DFT results

HSE06 gives N substituting for S in NbS3 (P2_1/c, monoclinic) (4e Wyckoff site, (x, y, z) = (0.13, 0.07, 0.92)) a donor level (0/+1) above E_v of 0.32 eV, a donor ionization energy (0/+1) of 0.78 eV, an acceptor ionization energy (−1/0) of 0.88 eV and an acceptor level (−1/0) below E_c of 0.22 eV.
r2SCAN+U gives the (11-20) surface of Na6MnO4 (P63mc) (ending in Na (out of NaO) over O (out of NaO) and Na) a surface relaxation Δz of the outer Na atoms (relative to the slab center, outward positive) of -0.06 Å.